Simulation summary

Calculations on a recoiling In atom in InP (F-43m, no. 216) (single 11.9 eV recoil event, 4 P nearest neighbours, 144-atom supercell at 0 K, initial velocity ~3° from [111] and 3° from the vector to one of those neighbours, aimed to miss the P atom 2.5 Å ahead by 0.1 Å) with r2SCAN (remark: not checked against measurements) yield a stored energy E_stored of the displacement damage after structural relaxation of 7.54 eV.
Calculations on a recoiling Ga atom in GaN (P63mc, no. 186) (wurtzite phase, PKA bonded to 4 N, 192 atoms, T = 0 K, launched ~3° off [0001] and 3° off the vector to a bonded neighbor, aimed to miss the N atom 1.9 Å ahead by 0.1 Å) with r2SCAN molecular dynamics (remark: not checked against measurements) yield a stored defect energy after relaxation (42.8 eV PKA) of 8.15 eV.